Relaxed structures from a DFT study of these cases:
- an O vacancy with added H near the interface of amorphous SiO2 on β-Ga2O3(-201)
- an O vacancy near the interface of amorphous SiO2 on β-Ga2O3(-201)

They can include metastable forms and reference structures, such as a clean host or a free molecule. Learned potentials proposed many of the starting structures, and made any amorphous part.

A periodic cell (Ga60O155Si33, charge +2), relaxed in r2SCAN:
248
Lattice="10.5862 0 0 0.3246 10.5813 0 0 0 27.0751" pbc="T T T"
Ga 4.133 6.818 0.321
Ga 8.035 0.582 0.388
Ga 10.303 2.88 0.652
Ga 1.797 4.752 0.701
O 9.818 1.101 0.87
O 3.548 5.154 0.888
O 5.857 7.156 0.926
O 8.092 9.383 0.918
O 9.008 6.528 1.089
O 2.102 0.316 1.247
O 1.46 3.024 1.157
Ga 6.417 8.824 1.307
O 10.806 8.867 1.294
O 6.992 1.624 1.448
O 3.076 7.981 1.415
O 4.156 2.372 1.503
O 6.337 4.471 1.493
O 5.18 10.095 1.546
O 9.123 3.842 1.619
O 0.883 5.95 1.735
Ga 4.597 4.082 2.236
Ga 0.192 0.069 2.293
Ga 5.357 1.201 2.348
Ga 7.485 3.228 2.323
Ga 9.076 8.439 2.282
Ga 2.513 2.084 2.424
Ga 6.625 6.101 2.358
Ga 1.516 7.535 2.446
Ga 3.56 9.596 2.42
Ga 9.74 5.444 2.559
O 7.237 7.987 2.997
O 0.829 1.508 3.35
O 9.565 10.038 3.287
O 3.029 3.659 3.448
O 5.127 5.668 3.436
O 10.09 7.274 3.441
O 1.748 9.301 3.357
O 3.523 0.729 3.474
O 5.824 2.866 3.48
O 8.001 5.309 3.486
O 6.387 0.108 3.682
O 8.558 2.285 3.709
O 4.553 8.543 3.72
O 0.16 4.385 3.804
O 2.345 6.541 3.842
Ga 8.071 0.596 4.164
Ga 10.268 2.671 4.215
Ga 1.888 4.811 4.248
Ga 6.226 9.036 4.249
Ga 4.079 6.868 4.279
Ga 1.597 9.404 5.234
Ga 3.438 0.931 5.3
Ga 5.631 3.072 5.272
Ga 7.824 5.192 5.313
Ga 9.999 7.296 5.291
O 5.108 1.41 5.912
O 7.302 3.544 5.94
O 1.07 7.773 5.92
O 3.252 9.845 5.907
O 0.106 0.024 6.03
O 9.491 5.656 5.963
O 8.788 8.48 6.022
O 7.932 0.693 6.063
O 2.283 2.13 6.089
O 10.123 2.804 6.107
O 4.488 4.239 6.132
O 1.737 4.918 6.135
O 6.633 6.379 6.075
O 3.9 7.027 6.145
O 6.059 9.143 6.094
Ga 9.458 10.028 7.014
Ga 6.143 0.335 7.073
Ga 0.733 1.546 7.089
Ga 8.355 2.433 7.096
Ga 2.925 3.654 7.108
Ga 10.552 4.534 7.12
Ga 5.09 5.782 7.117
Ga 2.14 6.662 7.114
Ga 7.257 7.893 7.078
Ga 4.281 8.791 7.131
O 7.671 9.644 8.049
O 9.539 1.205 8.123
O 5.504 7.55 8.138
O 6.812 1.814 8.195
O 1.154 3.302 8.156
O 8.984 3.95 8.216
O 3.349 5.428 8.185
O 0.602 6.059 8.174
O 2.746 8.191 8.178
O 4.945 10.324 8.185
O 10.437 8.96 8.295
O 1.731 0.486 8.355
O 3.925 2.598 8.383
O 6.101 4.74 8.406
O 8.258 6.84 8.391
Ga 9.993 7.264 8.8
Ga 5.625 3.031 8.879
Ga 7.799 5.143 8.923
Ga 1.548 9.387 8.873
Ga 3.416 0.92 8.953
Ga 7.536 9.796 9.839
Ga 9.369 1.388 9.975
Ga 1.043 3.414 10.003
Ga 3.223 5.555 10.023
Ga 5.312 7.733 9.96
O 7.012 8.141 10.549
O 9.196 10.267 10.459
O 0.46 1.79 10.61
O 2.701 3.901 10.633
O 4.9 6.068 10.664
O 9.878 7.315 10.682
O 1.365 9.436 10.729
O 3.215 1.12 10.793
O 5.566 3.177 10.756
O 2.11 6.782 10.849
O 4.25 8.943 10.784
O 10.446 4.583 10.868
O 7.599 5.282 10.874
O 8.227 2.485 10.994
O 6.231 0.177 11.088
Ga 8.164 7.066 11.546
Ga 10.277 9.204 11.644
Ga 5.828 4.797 11.704
Ga 0.551 6.164 11.716
Ga 2.724 8.386 11.776
Ga 1.494 0.725 11.902
Ga 8.923 4.011 11.861
Ga 6.548 1.968 11.952
Ga 3.612 2.799 11.968
Ga 4.607 10.501 12.027
O 8.672 8.671 12.548
O 10.428 0.171 12.694
Ga 7.34 9.868 12.68
O 4.854 1.608 12.752
O 4.306 4.441 12.805
O 2.924 10.012 12.752
O 2.013 2.307 12.927
O 9.165 5.741 12.851
O 0.611 7.843 12.852
O 1.493 5.144 13.03
O 6.905 3.727 13.125
O 3.702 7.289 13.098
O 7.555 0.924 13.267
O 9.745 3.013 13.316
O 6.936 6.801 13.301
O 5.707 9.44 13.308
Ga 9.3 1.255 13.561
Ga 3.167 5.635 13.592
Ga 0.897 3.518 13.723
Ga 5.331 7.759 13.824
Si 8.297 6.289 14.152
Si 10.826 7.884 14.454
Si 6.86 3.83 14.798
O 9.293 7.38 14.839
O 0.634 9.358 14.961
O 7.802 5.123 15.144
O 1.239 6.837 15.137
O 0.693 4.114 15.436
O 9.287 0.617 15.49
O 7.503 2.511 15.48
O 5.389 4.037 15.45
O 5.041 7.188 15.487
O 3.055 5.28 15.595
Si 1.374 5.459 15.957
Si 0.461 10.471 16.108
O 1.175 1.119 16.274
Si 8.045 1.316 16.408
O 3.119 2.913 16.372
Si 4.087 4.194 16.389
Si 4.953 8.036 16.832
O 3.998 9.369 16.788
O 6.897 0.321 16.913
O 6.488 8.464 17.18
Si 2.117 2.029 17.289
O 0.919 5.787 17.438
O 0.364 9.629 17.455
O 8.918 1.766 17.666
O 4.416 4.645 17.902
O 4.281 7.196 18.049
O 3.145 1.103 18.091
Si 6.802 9.784 18.057
O 8.081 4.129 18.207
Si 3.848 10.139 18.231
O 1.281 2.898 18.365
O 6.462 6.098 18.827
Si 10.76 6.239 18.81
O 9.141 6.409 18.754
O 5.382 10.108 18.822
Si 8.449 2.715 18.889
Si 4.857 5.922 18.853
Si 0.972 9.232 18.926
O 2.559 9.524 19.023
Si 7.892 5.447 19.141
O 8.036 9.538 19.067
O 0.782 7.662 19.22
O 7.096 2.123 19.555
Si 0.623 3.423 19.775
O 0.542 5.042 19.815
O 9.714 2.804 19.876
O 10.578 10.092 19.891
Si 9.032 9.784 20.337
O 4.283 5.883 20.354
O 7.892 4.946 20.671
Si 6.944 1.52 21.074
O 1.418 3.008 21.087
O 8.121 0.432 21.175
O 5.491 0.845 21.266
O 9.133 8.518 21.337
O 3.318 10.254 21.732
Si 4.383 5.575 21.972
O 7.309 2.712 22.089
Si 7.29 4.329 22.054
Si 4.149 0.783 22.175
O 3.563 2.27 22.2
O 5.729 4.71 22.18
Si 2.353 3.305 22.373
O 3.027 4.773 22.362
O 0.908 8.752 22.568
Si 9.85 8.613 22.802
Si 2.182 9.75 22.846
O 4.515 6.866 22.944
O 8.268 4.881 23.202
O 1.205 0.557 23.326
O 9.299 9.964 23.525
O 9.338 7.302 23.602
O 4.593 0.469 23.694
O 1.483 3.07 23.744
O 3.09 9.169 24.046
Si 8.275 6.188 24.157
O 6.738 6.614 24.264
Si 0.931 1.697 24.414
Si 5.229 7.156 24.408
O 5.542 8.731 24.712
Si 4.43 9.873 24.669
O 9.935 1.584 24.754
Si 9.015 0.22 24.907
O 8.718 5.776 25.641
O 4.289 6.63 25.601
O 7.694 0.695 25.677
O 1.667 1.408 25.847
O 9.961 9.691 25.94
O 4.105 10.476 26.14
O 0.256 7.207 26.331
O 1.842 9.345 26.36
Si 2.28 0.153 26.684
O 0.15 4.617 26.735
Si 0.404 8.759 26.711
Si 9.804 6.022 26.782

A periodic cell (Ga60O155Si33, charge -2), relaxed in r2SCAN:
248
Lattice="10.5862 0 0 0.3246 10.5813 0 0 0 27.0751" pbc="T T T"
Ga 4.099 6.855 0.304
Ga 7.992 0.611 0.378
Ga 10.259 2.893 0.631
Ga 1.768 4.769 0.674
O 9.79 1.1 0.808
O 3.528 5.168 0.796
O 5.832 7.19 0.864
O 8.048 9.405 0.86
O 8.974 6.542 1.028
O 1.434 3.027 1.078
O 2.083 0.337 1.197
O 10.762 8.888 1.24
Ga 6.375 8.855 1.326
O 6.933 1.666 1.392
O 6.299 4.488 1.438
O 3.03 8.014 1.364
O 4.117 2.393 1.46
O 5.13 10.129 1.502
O 9.073 3.873 1.559
O 0.834 5.99 1.656
Ga 4.563 4.102 2.205
Ga 0.148 0.086 2.284
Ga 5.313 1.225 2.342
Ga 7.444 3.256 2.311
Ga 6.586 6.118 2.311
Ga 9.032 8.468 2.258
Ga 2.475 2.112 2.395
Ga 1.477 7.551 2.43
Ga 3.531 9.617 2.421
Ga 9.693 5.472 2.534
O 7.206 8 2.948
O 9.515 10.061 3.244
O 0.79 1.546 3.292
O 1.706 9.329 3.311
O 3.489 0.76 3.445
O 5.778 2.89 3.449
O 2.975 3.702 3.373
O 7.95 5.309 3.438
O 5.07 5.698 3.354
O 10.05 7.292 3.399
O 6.362 0.103 3.622
O 8.529 2.28 3.644
O 0.135 4.388 3.721
O 4.549 8.548 3.667
O 2.325 6.543 3.78
Ga 8.03 0.607 4.183
Ga 10.225 2.692 4.206
Ga 1.845 4.827 4.242
Ga 4.052 6.884 4.271
Ga 6.214 9.041 4.274
Ga 1.525 9.442 5.219
Ga 3.4 0.953 5.294
Ga 5.58 3.097 5.263
Ga 7.763 5.237 5.292
Ga 9.924 7.339 5.279
O 3.203 9.856 5.845
O 5.079 1.426 5.878
O 7.266 3.567 5.876
O 9.452 5.666 5.894
O 1.019 7.787 5.857
O 0.024 0.06 5.989
O 6.565 6.433 6.014
O 8.707 8.529 5.986
O 7.861 0.733 6.06
O 2.241 2.162 6.07
O 10.071 2.836 6.076
O 4.419 4.286 6.058
O 1.663 4.938 6.102
O 3.837 7.053 6.111
O 5.999 9.185 6.098
Ga 9.376 10.055 7.035
Ga 6.084 0.377 7.129
Ga 0.669 1.579 7.064
Ga 8.278 2.475 7.091
Ga 2.878 3.696 7.099
Ga 10.489 4.565 7.119
Ga 5.044 5.803 7.099
Ga 2.067 6.693 7.091
Ga 7.19 7.934 7.103
Ga 4.22 8.818 7.119
O 9.482 1.224 8.085
O 3.267 5.438 8.116
O 5.437 7.56 8.099
O 2.673 8.222 8.133
O 7.602 9.685 8.096
O 4.839 10.376 8.126
O 6.759 1.883 8.209
O 1.095 3.326 8.156
O 8.941 3.958 8.193
O 0.529 6.095 8.153
O 1.66 0.506 8.311
O 6.076 4.74 8.348
O 8.228 6.827 8.312
O 10.387 8.969 8.267
O 3.906 2.661 8.367
Ga 9.919 7.292 8.847
Ga 3.338 0.992 8.896
Ga 7.762 5.156 8.938
Ga 1.487 9.41 8.872
Ga 5.583 3.082 9.001
Ga 9.304 1.38 9.929
Ga 5.273 7.674 9.95
Ga 0.931 3.436 10.026
Ga 3.106 5.548 9.959
Ga 7.428 9.819 9.957
O 6.982 8.097 10.437
O 9.136 10.278 10.446
O 4.792 5.992 10.503
O 0.382 1.786 10.608
O 2.609 3.91 10.631
O 3.117 1.194 10.726
O 9.8 7.332 10.716
O 4.2 8.95 10.679
O 1.293 9.455 10.724
O 7.628 5.199 10.829
O 2.023 6.798 10.778
O 5.973 0.338 10.893
O 5.549 3.246 10.881
O 10.34 4.583 10.943
O 8.278 2.295 11.316
Ga 0.477 6.193 11.679
Ga 7.963 7.05 11.671
Ga 2.681 8.414 11.718
Ga 10.172 9.187 11.655
Ga 4.573 10.572 11.745
Ga 5.733 4.963 11.831
Ga 1.441 0.732 11.91
Ga 3.542 2.859 12.011
Ga 8.771 4.131 12.006
Ga 6.406 1.858 12.053
O 8.588 8.67 12.518
O 10.371 0.164 12.707
O 6.357 6.509 12.672
O 2.973 10.057 12.667
O 4.709 1.566 12.793
O 0.693 7.861 12.849
O 1.933 2.325 12.927
O 4.191 4.464 12.894
Ga 9.072 1.381 12.958
O 1.42 5.183 13.007
O 8.974 5.927 12.981
O 3.689 7.398 12.974
O 6.939 3.662 13.225
O 7.417 0.708 13.371
O 9.68 3.084 13.382
Ga 3.095 5.797 13.519
Ga 7.219 9.451 13.486
Ga 0.842 3.559 13.725
Ga 5.446 7.83 13.684
Si 8.472 6.51 14.495
Si 0.608 7.823 14.476
O 7.495 7.766 14.673
Si 7.003 3.826 14.87
O 1.784 6.823 15.029
O 0.909 9.319 14.984
O 9.898 7.077 15.1
O 7.878 5.157 15.222
O 4.817 7.292 15.335
O 7.659 2.485 15.539
O 0.816 4.176 15.461
O 5.534 3.935 15.591
O 9.26 0.323 15.654
O 3.198 5.144 15.843
Si 1.578 5.48 15.972
Si 0.497 10.394 16.102
O 1.146 1.11 16.294
Si 8.094 1.199 16.393
O 3.282 2.709 16.469
Si 4.208 4.034 16.486
Si 4.835 7.998 16.738
O 6.83 0.311 16.905
O 3.887 9.342 16.871
O 6.346 8.438 17.191
Si 2.11 1.967 17.299
O 0.952 5.982 17.358
O 0.538 9.529 17.461
O 8.877 1.664 17.728
O 4.229 7.051 17.933
O 4.533 4.464 18.033
Si 6.729 9.761 18.015
O 8.082 4.12 18.166
O 2.944 0.999 18.271
O 1.28 2.939 18.309
Si 3.792 10.071 18.324
Si 10.743 6.269 18.73
O 9.121 6.418 18.666
Si 4.867 5.865 18.808
O 6.465 6.119 18.822
Si 8.421 2.702 18.852
O 5.348 10.12 18.853
Si 1 9.177 18.964
O 7.986 9.513 19.024
Si 7.892 5.448 19.078
O 2.595 9.36 19.188
O 0.71 7.641 19.336
O 7.044 2.201 19.561
Si 0.595 3.434 19.702
O 0.503 5.044 19.709
O 9.692 2.812 19.845
O 10.562 10.093 19.846
O 4.286 5.916 20.32
Si 9.008 9.795 20.258
O 7.911 4.96 20.623
O 1.382 3.064 21.041
O 8.125 0.467 21.089
Si 6.946 1.553 21.052
O 5.511 0.854 21.299
O 9.09 8.556 21.299
O 3.324 10.279 21.698
Si 4.389 5.595 21.919
Si 7.304 4.354 22.004
Si 4.132 0.821 22.146
O 3.55 2.308 22.09
O 7.327 2.734 22.082
O 5.736 4.724 22.131
Si 2.338 3.335 22.31
O 3.03 4.796 22.321
O 0.882 8.794 22.512
Si 9.82 8.667 22.754
Si 2.163 9.782 22.792
O 4.515 6.881 22.891
O 1.193 0.6 23.241
O 8.27 4.927 23.151
O 9.275 10.023 23.468
O 9.322 7.351 23.553
O 4.5 0.559 23.695
O 1.493 3.089 23.691
O 3.06 9.192 23.992
Si 8.273 6.228 24.122
O 6.733 6.649 24.213
Si 0.943 1.713 24.371
Si 5.226 7.201 24.353
O 5.545 8.792 24.549
Si 4.398 9.897 24.624
O 9.951 1.599 24.71
Si 9.006 0.249 24.879
O 7.69 0.738 25.636
O 8.717 5.804 25.589
O 4.288 6.724 25.553
O 1.721 1.401 25.762
O 9.938 9.685 25.86
O 4.096 10.429 26.114
O 0.231 7.231 26.264
O 1.803 9.371 26.297
Si 2.273 0.15 26.66
O 10.719 4.639 26.671
Si 0.373 8.775 26.677
Si 9.8 6.038 26.756
